DFT results

| Compound | System | Functional | Remark | Result |
|---|---|---|---|---|
| polar orthorhombic (Pca21) HfO2 with Y on 6.25% of the cation sites and compensating vacancies on 1.56% of the O sites | (001) film at -1% biaxial strain, one quasi-random Hf30Y2O63 cell, lowest unconstrained path found for polarization reversal in 32 formula units | HSE06 on r2SCAN+rVV10 geometries | - | theoretical energy band gap (at the transition state) 5.20 eV |
| (B, Ta) co-doped anatase TiO2 (1 B_Ti + 1 Ta_Ti in 16 f.u.) | relaxed to zero stress, lowest-energy configuration sampled, SG P1 | DD-PBE0 on r2SCAN+rVV10 geometries | not checked against measurements | theoretical energy band gap 3.67 eV |
| HfSSe(Se-Hf-S)/HfS2 in AbC BcA stacking, HfSSe on top and its atoms listed from the bottom | site order bottom to top, uppercase = anion, coherently strained layers | HSE06 on r2SCAN+rVV10 geometries | not checked against measurements | theoretical energy band gap 1.32 eV |
| antipolar orthorhombic (Pbca) ZrO2 with Sc on 12.5% of the cation sites and compensating vacancies on 3.12% of the O sites | clamped to the polar phase's (111) plane at -2% biaxial strain, in its own lowest orientation, one quasi-random Zr28Sc4O62 cell | r2SCAN+rVV10 | not checked against measurements | theoretical energy band gap (counting any defect levels) 4.05 eV |
| polar o-ZrO2 with 12.5% of the cations replaced by Ti | 0% biaxially strained (111) film, disorder represented by a single Zr28Ti4O64 SQS, concerted polarization flip, polar and spacer layers exchanging roles | HSE06 on r2SCAN+rVV10 geometries | - | theoretical energy band gap (at the transition state) 4.83 eV |
| GaN (wurtzite), Mg content 8.33% and Zr content 8.33% of cation sites | (0001) film, in-plane biaxial strain 0%, a single quasi-random Ga40Mg4Zr4N48 configuration, best (lowest) unconstrained path found for reversing P in 48 f.u. | HSE06 on r2SCAN+rVV10 geometries | - | theoretical energy band gap (at the transition state) 2.92 eV |
| AlN (wurtzite), Ca content 8.33% and Zr content 8.33% of cation sites | (0001) film, in-plane biaxial strain +3%, a single quasi-random Al40Ca4Zr4N48 configuration, best (lowest) unconstrained path found for reversing P in 48 f.u. | HSE06 on r2SCAN+rVV10 geometries | - | theoretical energy band gap (at the transition state) 3.46 eV |
| polar orthorhombic (Pca21) ZrO2 with Ca on 3.12% of the cation sites, compensating vacancies on 1.56% of the O sites and uncompensated vacancies on 3.12% of the O sites | stress-free, one quasi-random Zr31CaO61 cell, uniform polarization reversal with oxygen crossing the cation planes, through Pbcm | HSE06 on r2SCAN+rVV10 geometries | - | theoretical energy band gap (at the transition state) 1.73 eV |
| antipolar orthorhombic (Pbca) HfO2 with In on 6.25% of the cation sites and compensating vacancies on 1.56% of the O sites | clamped to the polar phase's (001) plane at +2% biaxial strain, in its own lowest orientation, one quasi-random Hf30In2O63 cell | HSE06 on r2SCAN+rVV10 geometries | not checked against measurements | theoretical energy band gap (counting any defect levels) 5.19 eV |
| AlN (wurtzite), Ca content 16.7% and Hf content 16.7% of cation sites | (0001) film, in-plane biaxial strain +3%, a single quasi-random Al32Ca8Hf8N48 configuration, best (lowest) unconstrained path found for reversing P in 48 f.u. | HSE06 on r2SCAN+rVV10 geometries | - | theoretical energy band gap (at the transition state) 3.20 eV |
| La-doped layered hexagonal ZnO with charge-compensating cation vacancies (La on 12.5%, vacancies on 6.25% of cation sites), layers held flat | fully relaxed, single Zn39La6O48 SQS | DFT-LDA | the same calculation in HSE06 missed its lab check | theoretical energy band gap (counting any defect levels) 1.23 eV |
| La-doped layered hexagonal ZnO with charge-compensating cation vacancies (La on 4.17%, vacancies on 2.08% of cation sites), layers held flat | fully relaxed, single Zn45La2O48 SQS | DFT-LDA | the same calculation in HSE06 missed its lab check | theoretical energy band gap (counting any defect levels) 1.09 eV |
| NaCl-type Al0.75Sc0.25N containing compensating cation vacancies on 2.08% of the cation sites and compensating N vacancies on 2.08% of the N sites | fully relaxed, single Al35Sc12N47 SQS | HSE06 on r2SCAN+rVV10 geometries | this method missed its lab check | theoretical energy band gap (counting any defect levels) 2.30 eV |
| Gd/F co-substituted tetragonal Hf0.5Zr0.5O2 of space group P42/nmc, with Gd on 12.5% of cation sites and F on 6.25% of anion sites | fully relaxed, single Hf14Zr14Gd4O60F4 SQS | GGA-PBEsol | not checked against measurements; 4f levels left out | theoretical energy band gap (counting any defect levels) 4.08 eV |
| GaN (wurtzite), Zn content 25% and Ge content 25% of cation sites | fully relaxed, single Ga24Zn12Ge12N48 SQS | GGA-PBEsol | the same calculation in HSE06 missed its lab check | theoretical energy band gap (counting any defect levels) 0.62 eV |
| polar orthorhombic (Pca21) ZrO2 with Nd on 6.25% of the cation sites and compensating vacancies on 1.56% of the O sites | (001) film at 0% biaxial strain, one quasi-random Zr30Nd2O63 cell, uniform polarization reversal through the tetragonal structure | HSE06 on r2SCAN+rVV10 geometries | 4f levels left out | theoretical energy band gap (at the transition state) 5.02 eV |
| polar orthorhombic (Pca21) ZrO2 with Ho on 6.25% of the cation sites and compensating vacancies on 1.56% of the O sites | stress-free, one quasi-random Zr30Ho2O63 cell, uniform polarization reversal with the polar and spacer layers swapping roles | HSE06 on r2SCAN+rVV10 geometries | 4f levels left out | theoretical energy band gap (at the transition state) 5.12 eV |
| polar orthorhombic (Pca21) Hf0.5Zr0.5O2 with Ce on 6.25% of the cation sites | (001) film at +3% biaxial strain, one quasi-random Hf15Zr15Ce2O64 cell, uniform polarization reversal through the tetragonal structure | HSE06 on r2SCAN+rVV10 geometries | the tetragonal structure is no minimum here, so the path may pass by others | theoretical energy band gap (at the transition state) 3.87 eV |
| layered hexagonal (held flat) AlN with Ga on 12.5% of the cation sites and La on 12.5% of the cation sites | stress-free, one quasi-random Al36Ga6La6N48 cell | r²SCAN | the same calculation in HSE06 missed its lab check | theoretical energy band gap (counting any defect levels) 2.24 eV |
| wurtzite Zn0.67Mg0.33O doped with Li on 8.33% of cation sites and charge-compensated by vacancies on 4.17% of the O sites | zero stress, single Zn28Mg16Li4O46 SQS, lowest-energy unconstrained switching path found, 48 f.u. reversed | HSE06 on r2SCAN+rVV10 geometries | - | theoretical energy band gap (at the transition state) 3.08 eV |
| Zn-doped antipolar orthorhombic Pbca Hf0.5Zr0.5O2 with 3.12% Zn on the cation sites and 1.56% charge-compensating O vacancies on the O sites | lattice-matched to the polar phase's (111) plane under +2% biaxial strain, own minimum-energy orientation, cation disorder from a single Zr16Hf15ZnO63 SQS | HSE06 on r2SCAN+rVV10 geometries | not checked against measurements | theoretical energy band gap (counting any defect levels) 5.22 eV |
| Ca-Ti codoped zincblende Al0.67Sc0.33N with 2.08% and 2.08% of the cations replaced, respectively | fully relaxed, single Al30Sc16TiCaN48 SQS | HSE06 on r2SCAN+rVV10 geometries | this method missed its lab check | theoretical energy band gap (counting any defect levels) 3.45 eV |
| rutile cell of 16 TiO2 formula units in which 1 Pb and 2 Ta occupy Ti sites | relaxed to zero stress, lowest-energy configuration sampled, SG P1 | HSE06 on r2SCAN+rVV10 geometries | not checked against measurements; the rutile cell can't hold a distortion that may lower it | theoretical energy band gap 1.69 eV |
| Zn-Si codoped zincblende Al0.67Sc0.33N with 4.17% and 4.17% of the cations replaced, respectively | fully relaxed, single Al28Sc16Si2Zn2N48 SQS | DFT-LDA | the same calculation in HSE06 missed its lab check | theoretical energy band gap (counting any defect levels) 2.17 eV |
| GaN (wurtzite), Ca content 16.7% and Zr content 16.7% of cation sites | (0001) thin film, in-plane biaxial strain +2%, one Ga32Ca8Zr8N48 quasirandom supercell, homogeneous ferroelectric switching along the path through the planar h-BN-like configuration | HSE06 on r2SCAN+rVV10 geometries | - | theoretical energy band gap (at the transition state) 2.30 eV |
| zinc blende ZnS with Mg on 50% of the cation sites | stress-free, one quasi-random Zn24Mg24S48 cell | r2SCAN+rVV10 | the same calculation in HSE06 missed its lab check | theoretical energy band gap (counting any defect levels) 3.29 eV |
| polar orthorhombic (Pca21) HfO2 with S on 3.12% of the anion sites | stress-free, Hf32O62S2 cell | HSE06 on r2SCAN+rVV10 geometries | not checked against measurements | theoretical energy band gap (counting any defect levels) 4.18 eV |
| zinc blende AlN with Ca on 2.08% of the cation sites and O on 2.08% of the anion sites | stress-free, one quasi-random Al47CaN47O cell | r2SCAN+rVV10 | the same calculation in HSE06 missed its lab check | theoretical energy band gap (counting any defect levels) 3.32 eV |
| rock-salt CaO with 4 Sr for Ca in 16 formula units | one quasi-random cell, stress-free, space group Fmm2 | r2SCAN+rVV10 | not checked against measurements | theoretical energy band gap 3.94 eV |
| (Mg, Hf)-codoped wurtzite AlN (12.5% and 12.5% of cation sites, respectively) with the dopants ordered into continuous columns parallel to c | zero stress, Al36Mg6Hf6N48 supercell, homogeneous polarization switching via the layered hexagonal phase | HSE06 on r2SCAN+rVV10 geometries | - | theoretical energy band gap (at the transition state) 3.40 eV |
| polar orthorhombic ZrO2 (space group Pca2₁) | (011) thin film, -3% epitaxial strain, lowest unconstrained path found for ferroelectric switching of 32 f.u. | HSE06 on r2SCAN+rVV10 geometries | - | theoretical energy band gap (at the transition state) 5.36 eV |
| non-polar orthorhombic (Pbcn) Hf0.5Zr0.5O2 with Sn on 6.25% of the cation sites | clamped to the polar phase's (001) plane at -2% biaxial strain, in its own lowest orientation, one quasi-random Hf15Zr15Sn2O64 cell | GGA-PBEsol | not checked against measurements | theoretical energy band gap (counting any defect levels) 4.17 eV |